{"formula": "monoclinic O4 V1 Zr1", "sg": "P2/c", "xc": "r2SCAN+U", "remark": "without scattering by spins", "lattice thermal conductivity along a at 600 K by the Boltzmann equation in r2SCAN+U [W/(m K)]": 4.93, "lattice thermal conductivity along b at 600 K by the Boltzmann equation in r2SCAN+U [W/(m K)]": 3.41, "lattice thermal conductivity along c at 600 K by the Boltzmann equation in r2SCAN+U [W/(m K)]": 5.32, "lattice thermal conductivity in its best direction at 600 K by the Boltzmann equation in r2SCAN+U [W/(m K)]": 5.48, "mean lattice thermal conductivity with one isotope of each element at 600 K by the Boltzmann equation in r2SCAN+U [W/(m K)]": 4.59}
{"formula": "CrTi2O5", "sg": "P-1", "xc": "r2SCAN+U", "remark": "without scattering by spins", "lattice thermal conductivity along a at 600 K by the Boltzmann equation in r2SCAN+U [W/(m K)]": 7.01, "lattice thermal conductivity along b at 600 K by the Boltzmann equation in r2SCAN+U [W/(m K)]": 6.58, "lattice thermal conductivity along c at 600 K by the Boltzmann equation in r2SCAN+U [W/(m K)]": 6.76, "lattice thermal conductivity in its best direction at 600 K by the Boltzmann equation in r2SCAN+U [W/(m K)]": 7.34, "mean lattice thermal conductivity with one isotope of each element at 600 K by the Boltzmann equation in r2SCAN+U [W/(m K)]": 6.72}